| Crystal | Space group | Case | Method | Remark | Highest-frequency Γ mode without LO–TO splitting [1/cm] |
|---|---|---|---|---|---|
| Pb2HfTiO6 | P4mm, No. 99 | - | DFT-PBE | without LO-TO splitting | 747 |
| GaB3N2P2 | Imm2, No. 44 | biaxial ε∥ = +0.8%, (010) plane | MACE-MPA-0+D3(BJ) (machine-learned potential) | doubtful: it relaxed to a cell whose proportions differ from the given one's by over 8%; without LO-TO splitting | 1079 |
| InAlAsSb | P3m1, No. 156 | - | MACE-MPA-0 (machine-learned potential) | without LO-TO splitting | 326 |
| MgCdSe2 | R3m, No. 160 | - | RPBE | without LO-TO splitting | 267 |